Calculated properties

Within LAK on r2SCAN geometries, an O atom (bonded to 1 In and 3 Zn; 3.85 Å from the defect) at an O vacancy holding one H (charge -1; as H on metal; the missing O was bonded to 3 In and 1 Ga; nearest metals Ga at 1.5 Å, Zn at 1.9 Å, Ga at 2.2 Å, Zn at 3.2 Å and Ga at 3.3 Å) in InGaZnO4 with an amorphous structure (remark: such values missed their lab check; a learned potential made the glass; metals trap two of the electrons, and in HSE06 such forms are almost never as stable as charge +1) is found to have a ¹⁷O quadrupole coupling constant (C_Q) of 1.33 MHz.
An O atom (bonded to 1 Ga and 3 Zn; 3.91 Å from the defect) at interstitial H (charge -1; as a hydroxyl; nearest metals Ga at 2.3 Å, Zn at 2.4 Å, Zn at 2.7 Å, Zn at 2.8 Å and In at 3.0 Å) in amorphous phase of In-Ga-Zn-O with 1:3:6 cation stoichiometry was studied in LAK on r2SCAN geometries (remark: such values missed their lab check; a learned potential made the glass; metals trap two of the electrons, and in HSE06 such forms are almost never as stable as charge +1), where its ¹⁷O quadrupole coupling constant (C_Q) equals 3.03 MHz.